First-principles data

WIn<sub>3</sub>O<sub>6</sub> (space group P-1, no. 2) / r2SCAN+rVV10 / volumetric mass density 7.36 g/cm³ / E<sub>hull</sub> (compound itself excluded from the hull) 41 meV atom⁻¹ / atomization energy per atom 5.22 eV/atom